Simulation summary

According to r2SCAN, MgNiSc2 (No. 123) (remark: doubtful: the cell and its end members may not have kept one structure) has an alloy formation enthalpy from the Pm-3m parent compounds MgSc and NiSc of 137.8 meV/atom.